Computed values

We ran harmonic transition-state theory on rev-vdW-DF2 on detachment of the CCHCHCHCH ring from Rh(cyclo[CCHCHCHCH])(CO)2* on Rh(211), with the ring and Rh(CO)2 both remaining adsorbed (remark: this method missed its lab check on barriers; an adsorbate's ring lies on the surface, and has nearly left its metal; the saddle has no imaginary mode on a rigid slab; the barrier may be too low, as DFT didn't follow the whole path) and found that its log10 of the forward rate constant in s⁻¹ (200 °C) is 4.7, its log10 of the forward rate constant in s⁻¹ (300 °C) is 6.1 and its log10 of the forward rate constant in s⁻¹ (400 °C) is 7.1.